Computed values

The complex formed by substitutional chlorine on the oxygen site and substitutional chlorine on the oxygen site (Cl$_{\mathrm{O}}$–Cl$_{\mathrm{O}}$) in alpha-aluminium oxide was studied in HSE, where its (0/+2) transition level above the valence band equals 7.07 eV and its (0/+2) transition level below the conduction band equals 1.03 eV.